DFT results

GGA-PBE run on hexagonal BaTiO3 [P63/mmc], +2.25% shear strain between [0001] and [1-100] finished: elastic strain energy = 1.190 meV atom⁻¹, shearing stress = 1.264 GPa